DFT results

PBE0-D3(BJ)/SMD//B3LYP-D4 run on the aqueous cleavage of the In-O bond of In(OH)2(H2O)-OIn(OH)2(H2O) (a cluster model of In2O3) by F⁻, 3 further explicit waters, etchant at 1 mol/L, a path on which the metal first binds the new group (remark: this method missed its lab check; the metal has fewer neighbors than in many solids, so may react far more easily than its film; the metal may hold too few waters; ωB97M-V's barriers on metals are below measured ones; forms with a further bridge, which can be much lower, were left out) finished: Gibbs free energy barrier at 25 °C (largest rise from the reactants or any preceding minimum) = 31.9 kJ mol⁻¹, log10(k_Eyring/s⁻¹) per bond at 25 °C with 1 mol/L etchant = 7.2
PBEsol on r2SCAN geometries run on PtAl2 [Fm-3m], V migration by the vacancy mechanism, on Al's site, paired with a vacancy of Al (remark: not checked against measurements) finished: Eb(solute–vacancy), with Eb > 0 for attraction = 0.04 eV